Simulation summary

We ran DFT-PBEsol on a Co atom occupying a Ni lattice site (site 2 of 2) in Ni2AgCuIn8 [P422] (on 1 of 4 sublattice sites) and found that its density of states N(E) averaged over approximately EF ± 0.4 eV is 0.481 states/eV per atom.
We ran DFT-HSE06 on Y2NbIr4Si3 [P-4m2] and found that its density of states N(E) averaged over approximately EF ± 0.4 eV is 0.426 states/eV per atom.
We ran DFT-r2SCAN on Y2Cu3Al2 [C2/m] and found that its density of states N(E) averaged over approximately EF ± 0.4 eV is 0.556 states/eV per atom, its Voigt–Reuss–Hill shear modulus is 39.05 GPa, its Young's modulus (Voigt–Reuss–Hill average) is 101.8 GPa, its Poisson's ratio (Hill) is 0.304, its polycrystalline longitudinal sound velocity is 5.018 km/s and its transverse sound velocity vt of the polycrystalline aggregate is 2.662 km/s.
We ran SG4 on MoIr2Al [P4/mmm] and found that its density of states N(E) averaged over approximately EF ± 0.4 eV is 0.379 states/eV per atom.